crystal, space group, case, lab value, method, result
monoclinic Mo4Rh8Co3Ir, #8, -, -, MACE-MPA-0 (machine-learned potential), "modulus of rigidity (Hill average) 144.3 GPa; Young's modulus E in the Hill approximation 371.1 GPa; ν_VRH 0.286; longitudinal wave speed c_L in a polycrystal 6.367 km s⁻¹; speed of sound (shear waves, polycrystal) 3.485 km s⁻¹; θ_D from elastic constants 482.7 K"
cubic Al, #223, -, "Al (Fm-3m): shear modulus 26 GPa (typical value); Al (fcc, Fm-3m): Young's modulus 72 GPa (298 K), Poisson's ratio 0.35", PET-MAD-S 1.6 (machine-learned potential), modulus of rigidity (Hill average) 11.69 GPa; Young's modulus E in the Hill approximation 33.41 GPa; elastic stiffness c11 143.8 GPa; elastic stiffness c12 46.10 GPa; elastic stiffness c44 1.72 GPa; ν_VRH 0.429
hexagonal SrAuAs, #194, constrained to the SrAuP lattice, -, vdW-DF3-opt2, modulus of rigidity (Hill average) 42.45 GPa; Young's modulus E in the Hill approximation 109.5 GPa; elastic stiffness c11 196.2 GPa; elastic stiffness c12 101.8 GPa; elastic stiffness c13 42.13 GPa; elastic stiffness c33 95.66 GPa
tetragonal ordered Ti0.5Hf2.5Ta2, #123, -, -, PET-OMat-S (machine-learned potential), modulus of rigidity (Hill average) 32.48 GPa; Young's modulus E in the Hill approximation 89.01 GPa; elastic stiffness c11 148.5 GPa; elastic stiffness c12 117.1 GPa; elastic stiffness c13 96.01 GPa; elastic stiffness c33 126.8 GPa